clean TiN(100) surface, reaction TiBr4 → TiBr3* + Br*, 1.16 nm² cell, gas at 10 Pa by transition-state theory on optB88-vdW//r2SCAN+rVV10 (remark: r2SCAN+rVV10 missed its lab check on sticking probabilities; the product can fall back, so it assumes a further step that takes 1 s) -> log10 of the net rate per site in s⁻¹, ignoring competing reactions (150 °C) -9.1, log10 of the net rate per site in s⁻¹, ignoring competing reactions (250 °C) -7.2, log10 of the net rate per site in s⁻¹, ignoring competing reactions (350 °C) -5.8, log10 of the net rate per site in s⁻¹, ignoring competing reactions (450 °C) -4.8